Calculated properties

- tantalum solute at the Σ3[1-10](111) symmetrical tilt grain boundary in body-centered cubic tungsten, solute on the W site 2.0 Å away from the interface plane, boundary area of 0.70 nm² per solute atom: r²SCAN (remark: this method missed its lab check) segregation energy from a substitutional site in bulk W (negative if bound) -0.01 eV